| Formula | Symmetry | System | Method | Surface energy σ [J/m²] |
|---|---|---|---|---|
| tetragonal Y₄Ag₃Zn | P4/mmm, No. 123 | (110) surface, 12.6 Å film | PET-OMat-S (machine-learned potential) | 0.88 |
| Ba2CdB2O6 | C2/m | (100) surface, 12.7 Å film | r²SCAN | 0.81 |
| tetragonal Ta₅Ru₃ | P4/mmm, No. 123 | (110) surface, 9.0 Å film | PBEsol | 2.60 |
| Ga2Al2NP3 | Cm | (010) surface, 7.3 Å film | r2SCAN+SOC | 0.80 |